DFT results

Within DFT-HSE06, NaAuBr4 (P-42c) is found to have a calculated bandgap of 2.22 eV.
Rb3Fe2O6 (Pm) was studied in r2SCAN+U, where its calculated bandgap equals 0.27 eV.
Within DD-r2SCANH with spin-orbit coupling, KGaSn2Se6 (P1, No. 1) is found to have a calculated bandgap of 2.63 eV.
Within r2SCAN+rVV10, TlInS2 (P-6m2) is found to have a calculated bandgap of 0.00 eV. Experiment gives TlInS2 (C2/c) a band gap of 2.2 eV (indirect).
NaLuHf2O6 (Pmn21, No. 31) was studied in DFT-HSE06, where its calculated bandgap equals 6.53 eV.
Ra4Ba2Au3As3 (I4/mmm, No. 139) was studied in DFT-HSE06, where its calculated bandgap equals 0.97 eV.
Within DD-r2SCANH with spin-orbit coupling, NaLuSe2 (R-3m) is found to have a calculated bandgap of 3.11 eV.
Within DD-r2SCANH with spin-orbit coupling, K2Cd(N3)4 (C2, No. 5) is found to have a calculated bandgap of 6.47 eV.